r2SCAN predicts that K2BiPb3 [No. 166] has a ρ_calc of 7.072 g cm⁻³, a ⟨dNN⟩ of 3.504 angstrom, an a of 6.584 angstrom, a cell parameter along the c axis of 17.05 angstrom, an average distance between Bi and its 6 nearest neighbours of 3.419 angstrom and an average distance between Pb and its 6 nearest neighbours of 3.334 angstrom.

PBE gives the (001) surface of rock-salt MgSe [Fm-3m] (16.3 Å film) a valence band maximum below the vacuum level of 5.26 eV.

PET-OMat-S (machine-learned potential) gives Sc substituting for Al in Ag2GaAlO4 [P-3m1] (1 in 4) a substitution energy E_sub of -0.93 eV.

PBE gives the (111) facet of fcc metallic silver (14.0 Å slab) an electronic density of states near the Fermi level (within about 0.2 eV) of 0.278 states/eV per atom.

Stillinger-Weber (force field) predicts that CdHgZnS3 [No. 8] has a lowest Γ-point phonon frequency excluding acoustic modes (imaginary reported as negative) of 80.55 cm-1.

PBE+D3(BJ) gives a sheet of SbNbS4 [No. 10] (layer count 2) a vacuum work function of 5.57 eV.

PBEsol predicts that the (11-20) surface of HgZnS2 [P3m1] (3.9 Å film) has a surface formation energy of 0.23 J m-2.

r2SCAN gives the (11-20) surface of α-GeTe [R3m] (8.4 Å film) a valence band maximum below the vacuum level of 4.92 eV.